Crystal; Symmetry; Case; Method; Result; measured
Sc2BeHg; Fm-3m, no. 225; -; GGA-PBEsol; "density ρ 6.68 g/cc; Fermi-level density of states 0.90 per eV per atom"; -
RhPb2; I4/mcm, no. 140; -; r²SCAN; "density ρ 12.92 g/cc; formation energy with respect to competing phases 12 meV/atom; cohesive energy per atom 3.80 eV/atom; Fermi-level density of states 0.49 per eV per atom"; -
KInCl4; I4_1/a, no. 88; -; r²SCAN; "density ρ 2.71 g/cc; formation energy with respect to competing phases 9 meV/atom; cohesive energy per atom 3.11 eV/atom"; -
ThRe2B2C; Immm; no spin; r²SCAN; "density ρ 13.40 g/cc; cohesive energy per atom 7.17 eV/atom; Fermi-level density of states 0.326 per eV per atom"; -
SrSn2P2; R-3m, no. 166; -; vdW-DF3-opt2; "density ρ 4.94 g/cc; Fermi-level density of states 0.033 per eV per atom"; -
strontium tellurite; Cc, no. 9; NSP calculation; r²SCAN; "density ρ 5.12 g/cc; cohesive energy per atom 4.55 eV/atom"; SrTeO3 (phase not stated): density = 4.82 g/cm³
Ba3B2Se6; C2/c, no. 15; -; r²SCAN+rVV10; "density ρ 4.87 g/cc; cohesive energy per atom 4.63 eV/atom"; -
Li3ZrP2; P-3m1, no. 164; -; GGA-PBEsol; "density ρ 3.46 g/cc; Fermi-level density of states 0.32 per eV per atom"; -
ScC; Immm; -; r²SCAN; "density ρ 3.63 g/cc; cohesive energy per atom 6.35 eV/atom; Fermi-level density of states 0.429 per eV per atom"; ScC (hexagonal): density = 3.577 g/cm³ (X-ray)
CoCuAl2; Fm-3m, no. 225; -; r²SCAN; "density ρ 6.02 g/cc; cohesive energy per atom 4.29 eV/atom; Fermi-level density of states 0.38 per eV per atom"; -
LiLaTi2O6; R3, no. 146; -; r²SCAN; "density ρ 4.92 g/cc; formation energy with respect to competing phases 59 meV/atom; cohesive energy per atom 6.50 eV/atom"; -
HfTi2S6; R-3, no. 148; -; r²SCAN; "density ρ 4.04 g/cc; formation energy with respect to competing phases 14 meV/atom; cohesive energy per atom 5.30 eV/atom"; -